Simulation summary

compound; space group; theory; largest component of the Pockels tensor [pm/V]; largest EO figure of merit n³r [pm/V]; maximum electro-optic figure of merit n³r/ε (ε along the field) [pm/V]
SrCaZnP2; Cmc21; r2SCAN; 0.85; 20.4; 1.24
tetragonal SiSe2; I-42d, no. 122; r²SCAN and r²SCAN+rVV10; 3.92; 57.3; 7.16